Calculated properties

Formula	Symmetry	System	Functional	Remark	Theoretical bandgap [eV]	measured
ZrCrRh2	Pmmm, no. 47	-	PBEsol	-	0.00	-
NaIn3P2Te2	P-4m2	-	CAM-B3LYP	-	3.84	-
ordered CuAlS0.5Se1.5	P1, no. 1	-	HSE06	-	2.47	-
VCdI4	C2/m, no. 12	-	HSE06+D3(BJ)	-	2.36	-
PbHgS2	Amm2	at 4 GPa	r²SCAN	-	0.00	-
ordered Mg0.5Zn0.5O	P3m1, no. 156	-1.5% [11-20] uniaxial strain	LDA+U	-	2.40	Mg0.5Zn0.5O (alloy): band gap 4.5 eV (film, metastable solid solution)
Ru2Co3Si10	R-3m, no. 166	-	vdW-DF-C09	-	0.00	-
4H-silver	P6_3/mmc, no. 194	-	SCAN	-	0.00	Ag (phase not stated): band gap 0 eV (a metal, no gap)
Rb2LiAsF6	Fm-3m, no. 225	-	M06-SX	-	6.62	-
V6Ga2C	I4/mmm, no. 139	+1.5% (100) biaxial strain	PBEsol	-	0.00	-
Cu4In3Sn3Sb2	R3m, no. 160	-	HSE06	-	0.00	-
Nb2VNi	Ama2, no. 40	+0.8% [010] uniaxial strain	HSEsol+SOC	-	0.00	-
C16H24Br4CuN2	C2, no. 5	-	r²SCAN	-	1.00	-
C8H21NO4Se	P-1, no. 2	at the lattice parameters of C8H21NO4S	HSE06+D3(BJ)	-	5.87	-
Ba2ZnO3	Immm, no. 71	+2% [100] uniaxial strain	evGW0@r2SCAN	-	2.06	-
NaInHfF6	P312	-	HSE06	-	5.55	-
RuCu11	C2/m, no. 12	-	HSE06	-	0.00	-
C12H10CuN12	P-1, no. 2	-	AK13	-	1.62	-
GaAlPBi	Pmn2_1, no. 31	-	r2SCAN+rVV10	-	0.00	-
C3I3N3	R-3c	at 3 GPa	r2SCAN+rVV10	-	2.49	-
scheelite-type rubidium perrhenate	-	+1% (100) biaxial strain	evGW@r2SCAN	-	8.41	-
V3Mn4Ga	Pmmm, no. 47	-	rVV10	doubtful	0.00	-
CuGaBr4	I-4, no. 82	-	HSE06	-	3.50	-
Cs3Cl2Br	P-6m2	+1.6% uniaxial strain along [0001]	HSE06@PBE	-	5.63	-